compound & case & functional & result \\
\hline
gaseous SiMe3(dmae) & dmae: 2-dimethylaminoethoxo & PBE0-D3(BJ) & d_Si-C (central atom-ligand bond) 1.870 Å; d_Si-O (central atom-ligand bond) 1.656 Å; d_Si-N (central atom-ligand bond) 3.460 Å; intrinsic atomic orbital partial charge on the central silicon 1.39 e; net atomic charge of the central silicon atom by Bader partitioning 2.97 e \\
second intermediate in the aqueous cleavage of the Si-C bond of Si(NH2)3-CH2SiH3 (a cluster model of SiCN) by water & 3 further explicit waters, in pure water, associative path; at this point: adduct & B3LYP-D4/C-PCM & r(Si–C_leaving) 1.965 Å \\
gaseous SiMe(OMe)⁺ & doublet, cation of: methoxo(methyl)silicon & ωB97X-D3(BJ) & distance between the central Si atom and a coordinating C atom 1.858 Å; Si-O internuclear distance 1.564 Å; ∠C–Si–O 115 ° \\
gaseous Si(CH2SiMe3)Cl3 & name: trichloro(trimethylsilylmethyl)silane & ωB97X-D3(BJ) & distance between the central Si atom and a coordinating C atom 1.825 Å; distance between the central Si atom and a coordinating Cl atom 2.039 Å; smallest C-Si-Cl angle (at the central atom) 111 degrees; largest C-Si-Cl angle (at the central atom) 112 degrees; smallest Cl-Si-Cl angle (at the central atom) 107 degrees; largest Cl-Si-Cl angle (at the central atom) 108 degrees \\
gaseous Si(CH2Ph)F3⁺ & doublet, cation of: (benzyl)trifluorosilane & ωB97X-D3(BJ) & distance between the central Si atom and a coordinating C atom 1.891 Å; distance between the central Si atom and a coordinating F atom 1.562 Å; smallest angle between Si–C and Si–F bonds at the same Si atom 108 °; largest C–Si–F bond angle 109 °; smallest F–Si–F valence angle 110 °; max. bond angle F-Si-F 111 ° \\
intermediate of the gas-phase reaction RuCp2 + Si(OH)3(Si(OH)3) → Ru(Si(OH)3)Cp + Si(OH)3(cyclo[CHCHCHCHCH]) & singlet, whose only reacting bonds are the old Ru-C and the new Ru-Si; second reactant: a molecular model of an oxygen vacancy, which is an Si-Si bond; surface modeled: silica & ωB97X-D3(BJ) & silicon–carbon distance for the bond that the reaction forms 3.02 Å; Si-C Mayer bond order (bond formed by the reaction) 0.06 \\
second transition state in the aqueous cleavage of the Si-C bond of Si(OSiH3)2(OH)-CH3 (a cluster model of a low-k organosilicate) by HF2⁻ & 3 further explicit waters, etchant at 1 mol/L, associative path; at this point: Si-C breaks and H transfer & B3LYP-D4/C-PCM & r(Si–C_leaving) 2.071 Å; modulus of the imaginary frequency ωi 1018 cm^-1 \\
second transition state in the aqueous cleavage of the Si-C bond of Si(OH)3-CH3 (a cluster model of a low-k organosilicate) by OH⁻ & 3 further explicit waters, etchant at 1 mol/L, associative path; at this point: Si-C breaks and H transfer & B3LYP-D4/C-PCM & r(Si–C_leaving) 2.770 Å; modulus of the imaginary frequency ωi 324 cm^-1 \\
gaseous Si(iBu)Cl2 & name: dichloro(isobutyl)silicon & ωB97X-D3(BJ) & distance between the central Si atom and a coordinating C atom 1.872 Å; distance between the central Si atom and a coordinating Cl atom 2.059 Å; smallest angle between Si–C and Si–Cl bonds at the same Si atom 108 °; largest C–Si–Cl bond angle 109 °; angle subtended at Si by two Cl atoms 108 ° \\
solute Si(OSiH3)3-CH3 in liquid H2O & reactant state, dash marks the bond to be attacked & B3LYP-D4/C-PCM & r(Si–C_leaving) 1.834 Å \\
first intermediate in the aqueous cleavage of the Si-C bond of Si(OH)3-CH2SiH3 (a cluster model of SiC or SiCO) by acid hydrolysis with H3O⁺ & 2 further explicit waters, etchant at 1 mol/L, dissociative path; at this point: with the bond whole & B3LYP-D4/C-PCM & r(Si–C_leaving) 2.186 Å \\
intermediate in the aqueous cleavage of the Si-C bond of Si(OSiH3)3-CH3 (a cluster model of a low-k organosilicate) by water (helped by NH3) & 3 further explicit waters, etchant at 1 mol/L, associative path; at this point: adduct & B3LYP-D4/C-PCM & r(Si–C_leaving) 1.878 Å \\
Ni(CH2CHCH2)2 + Si2H6 → NiH(CH2CHCH2) + CH2CHCH2SiH2SiH3 TS (ligand exchange, gas phase) & on the singlet surface & ωB97X-D3(BJ) & distance between the Si and C atoms of the bond being made 2.11 Å; BO_Mayer(Si–C) of the forming bond 0.72 \\
gaseous Si(iBu)F3 & name: trifluoro(isobutyl)silane & ωB97X-D3(BJ) & distance between the central Si atom and a coordinating C atom 1.837 Å; distance between the central Si atom and a coordinating F atom 1.586 Å; smallest angle between Si–C and Si–F bonds at the same Si atom 111 °; largest C–Si–F bond angle 113 °; angle subtended at Si by two F atoms 107 ° \\
first transition state in the aqueous cleavage of the Si-C bond of Si(OH)3-CH2SiH3 (a cluster model of SiC or SiCO) by HF & 3 further explicit waters, etchant at 1 mol/L, dissociative path; at this point: H transfer & B3LYP-D4/C-PCM & r(Si–C_leaving) 1.942 Å; modulus of the imaginary frequency ωi 742 cm^-1 \\
Al(CH3)3 + cyclo-(OSiH2OSiH2) → Al(OSiH2OSiH2CH3)(CH3)2 transition state (gas phase) & singlet path; second reactant: a molecular model of a siloxane ring of two Si; surface modeled: silica & ωB97X-D3(BJ) & distance between the Si and C atoms of the bond being made 2.07 Å; BO_Mayer(Si–C) of the forming bond 0.77 \\